DFT results

With r²SCAN, we obtain for Sc4Ni2RuIn (space group R-3m, No. 166) a magnetic moment of 0.1 μB/atom.
Calculations on Co2Ir (space group P6/mmm, No. 191) with r²SCAN yield a magnetic moment of 1.6 μB/atom.
Calculations on Sc12ZrAl3 (space group P4/mmm, No. 123) with r²SCAN yield a magnetic moment of 0.1 μB/atom.
Calculations on MgNiO2 (space group R-3m, No. 166) with r2SCAN+U yield a magnetic moment of 0.0 μB/atom.
Calculations on CaNiNpO6 (space group C2/c) with r2SCAN+U yield a magnetic moment of 0.0 μB/atom.
Calculations on Rb2TiVS4 (space group Fddd) with r2SCAN+rVV10 yield a magnetic moment of 0.4 μB/atom.
Calculations on LiCrAs2O7 (space group C2) with r2SCAN+U yield a magnetic moment of 0.0 μB/atom.
Calculations on Co2RhIr (space group P4mm) with r²SCAN yield a magnetic moment of 0.0 μB/atom.
Calculations on Sr2TiPt4Ga3 (space group P-4m2, No. 115) with r²SCAN yield a magnetic moment of 0.0 μB/atom.
With r2SCAN+U, we obtain for Cr3(P2O7)2 (space group P2_1/c, No. 14) a magnetic moment of 0.5 μB/atom.
With r2SCAN+U, we obtain for Rb2CuCr4O14·2H2O (space group P-1, No. 2) a magnetic moment of 0.0 μB/atom.
With r2SCAN+U+rVV10, we obtain for CsMgVCl6 (space group C2, No. 5) a magnetic moment of 0.2 μB/atom.